First-principles data

r²SCAN ΔSCF on r²SCAN+rVV10 geometries gives an S atom (bonded to 2 H, and to Hf of the surface) of intact adsorbed H2S on F-terminated m-HfO2(-111) (18.3 F nm⁻²) (adsorbed at an areal density of 0.76/nm²) (remark: its lab check passed, but had no case like this; the surface is metastable, as it has a lower form; a bond of the surface opens) a S 2p3/2 binding energy (referenced to the vacuum level of the adsorbate-free surface, calibrated to one measured line) of 170.50 eV.

RPBE ΔSCF on r²SCAN+rVV10 geometries predicts that an S atom (bonded to H and C, and to Ta of the surface) of intact adsorbed BuSH on clean cubic TaN(100) in a distorted geometry (adsorbed at an areal density of 0.65/nm²) (remark: its lab check passed, but had no case like this; the thin slab distorts; the surface is metastable, as it has a lower form; the slab is probably too thin, so it may be 0.4 eV off) has a S 2p3/2 BE (vs. E_F, one-point calibration to experiment) of 164.40 eV.

HSE06 ΔSCF on r²SCAN+rVV10 geometries predicts that an S atom (bonded to O of the surface; accepting 2 H bonds from O) of adsorbed atomic S on (101) surface of α-cristobalite SiO2 bearing 2.4 trimethylsiloxy and 2.4 OH groups per square nanometer (adsorbed at an areal density of 0.61/nm²) (remark: its lab check passed, but had no case like this; one of several forms of this termination; at best metastable, as a reacted form is lower; less sure, as electrons probably drifted into a level that the hole pulls down) has a S 2p3/2 binding energy (referenced to the vacuum level of the adsorbate-free surface, calibrated to one measured line) of 167.81 eV.

r²SCAN ΔSCF on HSE06 geometries predicts that an added S atom (bonded to 2 Al at 2.26 to 2.28 Å, 1 Ga at 2.47 Å and 1 In at 2.87 Å; 0.6 Å into the amorphous Al2O3 from the interface) at an O vacancy with added S (charge 0; 0.6 Å into the amorphous Al2O3 from the interface) in a stack of non-crystalline Al2O3 layer over a non-crystalline InGa3Zn2O8 underlayer (remark: atoms' shifts narrowly missed their lab check; one small model of the interface; includes a wider rearrangement of the stack) has a core-level S 2p3/2 binding energy (on a scale that puts the mean O 1s line of the amorphous Al2O3 at 531 eV, calibrated to one measured line of each element) of 161.52 eV.

PBEsol ΔSCF on r²SCAN+rVV10 geometries predicts that a surface S atom (bonded to Ge, and to Si of the adsorbate; 0.1 Å above the adsorbate-free surface's top heavy atom) beside the adsorbed product of the step S-H* + SiH3(NiPr2) → S-SiH3* + HNiPr2 on Ge(100)-(2×1):H,SH with one of each on every dimer and all SH along the same edge of the row (adsorbed at an areal density of 0.78/nm²) (remark: its lab check passed, but had no case like this; the product may have lower forms) has a S 2p3/2 binding energy (referenced to the vacuum level of the adsorbate-free surface, calibrated to one measured line) of 166.90 eV.

r²SCAN ΔSCF on r²SCAN+rVV10 geometries predicts that an S atom (bonded to H and C, and to Zn of the surface; donating an H bond to O) of intact adsorbed EtSH on hydroxylated wurtzite ZnO(0001), with 5.6 bridging OH per nm² (coverage 0.92 per nm²) (remark: its lab check passed, but had no case like this; the slab has an unscreened polarization field; the slab's own field lowers the top's lines by roughly 0.2 eV against the substrate's; at best metastable, as a reacted form is lower; a bond of the surface opens) has a S 2p3/2 binding energy (referenced to the vacuum level of the adsorbate-free surface, calibrated to one measured line) of 167.32 eV.

PBEsol ΔSCF on r²SCAN+rVV10 geometries predicts that an S atom (bonded to 2 O, and to Mo of the surface) of intact adsorbed SO2 on pristine Mo(110) (adsorbed at an areal density of 0.89/nm²) (remark: at best metastable, as a reacted form is lower) has a S 2p3/2 BE (vs. E_F, one-point calibration to experiment) of 164.21 eV.

PBEsol ΔSCF on r²SCAN+rVV10 geometries gives a surface S atom (bonded to H and Zn, and to O of the adsorbate; donating an H bond to S; 0.2 Å below the adsorbate-free surface's top heavy atom) beside reacted atomic O (turned into OH (with H from the slab, on S)) on zinc-blende ZnS(110) with as many H2S as top-layer Zn, one in three dissociated to SH and H (adsorbed at an areal density of 0.82/nm²) (remark: its lab check passed, but had no case like this; the surface is metastable, as it has a lower form; other products may be lower; less sure, as electrons probably drifted into a level that the hole pulls down) a S 2p3/2 binding energy (referenced to the vacuum level of the adsorbate-free surface, calibrated to one measured line) of 169.32 eV and a ΔBE(S 2p3/2) vs. the substrate peak of 2.85 eV.

PBEsol ΔSCF on r²SCAN+rVV10 geometries gives an S atom (bonded to Ti of the surface) of adsorbed atomic S on bare TiN (100) substrate (adsorbed at an areal density of 0.86/nm²) (remark: its lab check passed, but had no case like this; a bond of the surface opens) a S 2p3/2 BE (vs. E_F, one-point calibration to experiment) of 160.05 eV.